| formula | system | functional | remark | +2/+1 trap level above the valence band edge of amorphous InGa3Zn2O8 [eV] |
|---|---|---|---|---|
| S-decorated O vacancy near the interface of amorphous HfO2 on amorphous InGa3Zn2O8 | z = 0.7 Å into amorphous InGa3Zn2O8, with z = 0 at interface 1 | HISS | one site in one model; a metastable level in HSE06; the glass itself may hold the carrier; includes a wider rearrangement of the stack; the same calculation in HSE06 missed its lab check | 3.64 |